Computed values

Ga3BN2P2 (P-4m2) by DFT-LDA (remark: doubtful: the gap is so narrow that the bands may be inverted) -> effective mass of electrons 0.17 m0
MgHgSi2As3P (P1) by GGA-PBEsol -> effective mass of electrons 0.11 m0
Sr2PdPtH8 (C2/m) by GGA-PBEsol -> effective mass of electrons 0.29 m0
Ba4AsSe2F (P2/m) by GLLB-SC (remark: doubtful) -> effective mass of electrons 0.45 m0
AlGa4N3O3 (Pmm2) by HSE06 hybrid DFT -> effective mass of electrons 0.28 m0
RbCdIrH6 (F-43m) by BLYP+D3(BJ)+SOC -> effective mass of electrons 1.07 m0
KNaHfF6 (P312) by HSE06 hybrid DFT -> effective mass of electrons 0.62 m0
Cu2GaAlO4 (P-3m1) by LDA+U -> effective mass of electrons 0.49 m0